First-principles data

At the LAK on r2SCAN geometries level, an H atom (neighbours Zn at 1.64 Å (which has 3 O), Zn at 1.73 Å (4 O); nearest O at 2.68 and 2.73 Å) at an O vacancy holding one H (charge 0; as H on metal; the missing O was bonded to 4 Zn; nearest metals Zn at 1.5 Å, Zn at 2.3 Å, Zn at 2.9 Å, Zn at 3.1 Å and Zn at 3.2 Å) in amorphous In-Ga-Zn oxide (In:Ga:Zn = 1:1:4) (remark: not checked against measurements; a learned potential made the glass; it may ionize in a larger cell; this form is never the stable one in HSE06) shows a one-third of the trace of the ¹H hyperfine tensor of 22.4 MHz, a smallest-magnitude principal value of the ¹H hyperfine tensor of 20.8 MHz, a ¹H hyperfine interaction along the principal axis of second-strongest coupling of 21.2 MHz and a principal value of A(¹H) with the largest magnitude of 25.3 MHz.
At the r2SCAN with HSE06 band edges level, a Clᵢ center in anatase (titanium(IV) oxide) (each chemical potential set to the energy per atom of the pure element) (remark: a lower state may be missing; not checked against measurements) shows a formation energy with the Fermi level at midgap of 3.55 eV and a ground-state defect charge for E_F − E_V = E_g/2 of 1 e.
According to r2SCAN+rVV10, the band of the Si-N stretch of NH bonded to Hf and Si (2 modes per cell) at the reacting site after the step N-H* + Hf(NEtMe)4 → N-Hf(NEtMe)3* + HNEtMe on β-Si3N4(0001) with 6.0 NH2 and 6.0 NH per nm² (1.5 nm² cell) (remark: such values missed their lab check in r2SCAN+rVV10; the product may have lower forms) has an ω_harm (intensity-weighted mean) of 884 1/cm.
At the HSE06 ΔSCF on r2SCAN+rVV10 geometries level, a Sn atom (in C2H6NSn; bonded to N, and to 3 O of the surface) of the adsorbed product of the step O-H* + (O)2Sn(NMe2)2* → (O)3Sn(NMe2)* + HNMe2 (earlier: Sn(NMe2)4 binds at O-H and loses NMe2 as HNMe2, then the grafted group loses NMe2 as HNMe2 to another O-H) on SiO₂ (amorphous, 4.1 surface OH per nm²) (θ = 0.69 nm⁻²) (remark: its lab check passed, but had no case like this; one small patch, and a learned potential made the glass; the surface is metastable, as it has a lower form; its calibration, in a metal, may not carry over; the product may have lower forms) shows a Sn 3d5/2 binding energy (referenced to the vacuum level of the adsorbate-free surface, calibrated to one measured line) of 493.57 eV.
At the HSE06 on r2SCAN geometries level, the recoil ejection of SiCl from the surface of (111)-oriented Si slab terminated with one H per top atom and then given 0.9 Cl-for-H substitutions per nm² (SiCl group with 3 Si–Si bonds to the solid and its Si at 2.09 Å below the outermost atom, launched as a whole along the outward normal, 1.15 nm² surface cell, T = 0 K) (remark: the same calculation in r2SCAN missed its lab check on differences between elements' cohesive energies) shows a single-point removal energy of neutral SiCl with no geometry optimization of 6.43 eV.
At the CCSD(T)//ωB97X-D3(BJ) level, gaseous Ga(NMe2) (name: (dimethylamido)gallium) shows a vertical ionization energy of 8.05 eV.
According to r2SCAN+rVV10//rev-vdW-DF2, the reaction Ta(NH)Br5* → Ta(HBr)NBr4* on N-terminated ε-TaN(10-11) (remark: the same calculation in rev-vdW-DF2 missed its lab check; only an estimate, as no saddle converged) has a reaction barrier measured from the adsorbed reactant of 1.21 eV.
According to r2SCAN ΔSCF on r2SCAN+rVV10 geometries, a surface Al atom (bonded to 3 O and H; 0.4 Å above the adsorbate-free surface's top heavy atom) beside intact adsorbed SiHCl3 on bare α-Al2O3(0001) (coverage 0.73 per nm²) (remark: its lab check passed, but had no case like this; its calibration, in a metal, may not carry over; at best metastable, as a reacted form is lower; a bond of the surface opens) has an Al 2p3/2 binding energy (referenced to the vacuum level of the adsorbate-free surface, calibrated to one measured line) of 79.02 eV.
At the r2SCAN meta-GGA level, Si₃Ge (P-4m2) with a substitutional In concentration of 1.9×10²⁰/cm³ (1.56% of Ge lattice sites) (ordered-alloy model without spin-orbit coupling, periodic arrangement of neutral dopant atoms, undoped bulk r2SCAN cell dimensions) (remark: not checked against measurements) shows a ΔE on doping of the lowest split VBM level of -0.195 eV, a spectral weight w of the lowest-lying state split from the VB edge of 16 %, an energy shift upon doping of the second-lowest component of the split valence band maximum of 0.074 eV and a spectral weight in the next-to-lowest level arising from valence band edge splitting of 83 %.
At the r2SCAN meta-GGA level, C_{O}-C_{O} in ferroelectric orthorhombic hafnium(IV) oxide (most stable geometry for each charge state) (remark: not checked against measurements) shows a P_min (q = +2, E_F at VBM), lowest principal value of the elastic dipole tensor P_ij (P > 0 for expansion) of -0.9 eV, an elastic dipole P_mid (intermediate eigenvalue, positive for outward expansion of the crystal), charge +2, E_F = VBM of 11.6 eV and a highest principal component of the elastic dipole tensor, P_max (charge state +2, Fermi level at the valence band maximum, positive for expansion of the host) of 25.1 eV.
At the r2SCAN+rVV10 level, one tantalum atom on an unsupported 1H-phase MoTe₂ monolayer with one tellurium vacancy on the upper side (remark: this method missed its lab check) shows an E_b at the lowest-energy site, relative to the free atom (positive = bound) of 7.25 eV, a penetration transition-state energy vs. free atom of -5.11 eV, an adsorption energy at the most stable site relative to bulk Ta, negative if more stable than the bulk of 1.06 eV, an energy change on moving one Ta atom from the bulk to the transition state for crossing the sheet of 3.19 eV, an energy relative to an adatom on the pristine sheet at its deepest site of -4.80 eV and an energy of the penetration transition state referenced to the adatom on the pristine sheet of -2.67 eV.
According to HSE06 ΔSCF on r2SCAN geometries, a Zn atom (neighbours O at 1.79, 1.84 and 2.07 Å; nearest metal In at 2.94 Å; 2.11 Å from the defect) at an O vacancy (charge +2; the missing O was bonded to 1 In, 1 Ga and 1 Zn; nearest metals Zn at 2.1 Å, In at 2.5 Å, Ga at 3.0 Å, Ga at 3.1 Å and Ga at 3.5 Å) in amorphous InGaZnO4 (cooled at 270 K/ps) (remark: not checked against measurements; a learned potential made the glass; without the cell's charged background, about 0.2 eV higher per unit of positive charge) has a Zn 2p core-level shift (CLS) from the mean Zn binding energy in the pristine film of 0.93 eV.
At the PBEsol ΔSCF on r2SCAN+rVV10 geometries level, a surface Zr atom (bonded to 7 O, and to F of the adsorbate; 1.6 Å below the adsorbate-free surface's top heavy atom) beside reacted SiF4 (split into F3Si (on O and Zr) and F (on Zr)) on clean monoclinic ZrO₂(1̄11) slab (θ = 0.75 nm⁻²) (remark: its lab check passed, but had no case like this; other products may be lower; less sure for a transition metal in a compound) shows a Zr 3d5/2 BE shift from the substrate signal of 0.24 eV.
According to transition-state theory on r2SCAN+rVV10 (no better than guessing on published processes), the initial uptake of methoxo(methyl)bis(methylcyclopentadienyl)hafnium after the inhibitor acetic acid (100 Pa; a full layer wherever it stays) on bare W(110) vs. a-SiO₂ (4.1 OH/nm²) (under 10 Pa of precursor) (remark: this method missed its lab check on sticking probabilities; first steps on ideal surfaces, not a film's selectivity; one patch of a glass that a learned potential made; the reference surface relaxed to a lower form; the slab has a lower form; this approach missed its lab check on selectivity; uptake on SiO2 may be too low; uptake on W(110) is rough) has a log10[uptake rate on W(110) / uptake rate on SiO₂] at 150 °C of -38.0 and a log10[uptake rate on W(110) / uptake rate on SiO₂] at 250 °C of -30.9.
At the HSE06 on r2SCAN+rVV10 geometries level, the polar Pca2₁ phase of Hf₀.₅Zr₀.₅O₂ with 6.25 cat.% Ga and compensating vacancies on 1.56% of O sites ((111) film, +1% biaxial strain, one Hf₁₅Zr₁₅Ga₂O₆₃ SQS, lowest-barrier unconstrained switching path found, 32 f.u.) shows a computed energy gap (at the transition state) of 5.25 eV.
At the r2SCAN + Landauer transport level, interstitial O at the asymmetric 61.9° grain boundary (1 -5 5)/(-7 -1 1) (Σ17) in bcc Mo (site ranked 7 of 60 from the most stable by a learned potential, 0.71 solute atoms per nm²) (remark: this method missed its lab check on pure metals' clean boundaries; the solute changed the boundary's structure) shows a change in specific resistance relative to the clean grain boundary of 0.080 fΩ m², an ASR (area-specific resistance) of 1.03 fΩ m², a R̄ (incident from (1 5̄ 5) grain) of 54.1 %, a R̄ (incident from (7̄ 1̄ 1) grain) of 56.6 % and a Landauer conductance per unit cross-sectional area of 0.5365 ×10¹⁵ S/m².
According to CCSD(T)//ωB97X-D3(BJ), the gas-phase dissociative ionization e⁻ + SnH3Cl → SnH2Cl⁺ + H + 2 e⁻ (remark: not checked against measurements) has a thermochemical threshold at 0 K of 11.01 eV.
According to rev-vdW-DF2, the band of the O-H stretch of OH bonded to Si (the higher in wavenumber of 2 such; one mode per cell) on amorphous Si₂N₂O at surface coverages of 1.7 nm⁻² for NH₂, 3.4 nm⁻² for OH and 3.4 nm⁻² for NH (supercell cross-section 1.2 nm²) (remark: not checked against measurements; one small patch, and a learned potential made the glass) has a surface-normal component of the infrared intensity per cell of 3.1 km/mol.
According to ωB97M-V/SMD//B3LYP-D4, the third intermediate in the aqueous cleavage of the Si-O bond of Si(OH)3-OSiH3 (a cluster model of SiO2) by H2F3⁻ (3 further explicit waters, etchant at 1 mol/L, associative path; at this point: adduct) has a WBI(Si–O_leaving) of 0.38, a partial charge on the central Si from IAO population analysis of 1.92 e, an IAO-derived partial atomic charge on the O being displaced of -0.86 e and a Wiberg bond index (WBI) for the new Si-F bond of 0.52.
According to r2SCAN+rVV10//rev-vdW-DF2, the reaction cyclo[C(CHC)CHCHCHCH]* → CHCHCHC(CH)CHC* on Rh(111) precovered with 3.0 I per nm² (cell cross-section 1.01 nm^2) (remark: not checked against measurements; the slab's lower magnetic state isn't used) has a reaction energy at infinite separation of the adsorbed species of 0.88 eV.
According to PBEsol on r2SCAN geometries, Sc solute atom at an Ga lattice site near the I2 SF on (0001) of hexagonal gallium mononitride (#186) (defect charge of 0) (remark: not checked against measurements) has an E_seg at the site nearest the fault plane, negative for binding of 0.096 eV and a minimum segregation energy among sites near the fault, negative if attractive of 0.008 eV.
According to PBEsol on r2SCAN+rVV10 geometries, Ruddlesden-Popper Ca2HfO4 ((001) film at +2% biaxial strain, space group Pbca, the ideal Ruddlesden-Popper cell's axes a ≤ b) (remark: not checked against measurements) has a mean Z*_aa(Ca) of 2.32 e, a mean Born effective charge Z*_bb of Ca of 2.32 e, an average dynamical effective charge of calcium in the c direction of 2.50 e, a mean Z*_aa(Hf) of 5.48 e, a mean Born effective charge Z*_bb of Hf of 5.48 e and an average dynamical effective charge of hafnium in the c direction of 4.81 e.
According to r2SCAN-D4//PBE0-D3(BJ), the gas-phase reaction ZnH(NiPr2) → Zn + HNiPr2 (remark: not checked against measurements) has a heat of reaction at 298 K (ΔH, negative if exothermic) of 26.0 kJ mol⁻¹.
At the r2SCAN+rVV10 level, the reaction H2O(g) → O(surface) + H2(g) on initially bare Pt(111), after adsorbing 1.2 O per nm² (0.80 nm² cell) (remark: this method missed its lab check; r2SCAN+rVV10's magnetism here may be an artefact) shows an average reaction energy from zero to this coverage of 1.14 eV.